| compound | space group | method | remark | excess enthalpy over a mechanical mixture of Cm SnGe2Te3 and Cm SnGe2Se3 [meV per atom] |
|---|---|---|---|---|
| Sn2Ge4Te3Se3 | Cm, no. 8 | DFT (LDA) | doubtful: it includes the strain energy of another functional's geometry | 13.46 |